TiMoGeC$_{3}$ (P3m1), +0.8% biaxial strain in the (0001) plane by OFR2 => average DOS within approximately ±0.4 eV of the Fermi level 0.188 states/eV per atom
La$_{2}$YFe$_{3}$Si$_{6}$ (C2/m), +2.25% shear strain between [100] and [010] by LDA => average DOS within approximately ±0.4 eV of the Fermi level 0.751 states/eV per atom
A15 Ta$_{3}$Pt by r²SCAN => average DOS within approximately ±0.4 eV of the Fermi level 0.949 states/eV per atom, G$_{Hill}$ 109.9 GPa, Hill Young's modulus E$_{H}$ 286.0 GPa, single-crystal elastic constant C11 464.2 GPa, single-crystal elastic constant C12 127.7 GPa, single-crystal elastic constant C44 82.08 GPa
Ta$_{3}$C$_{2}$P (P6$_{3}$/mmc), on the lattice of Zr3C2P by revTPSS => average DOS within approximately ±0.4 eV of the Fermi level 0.521 states/eV per atom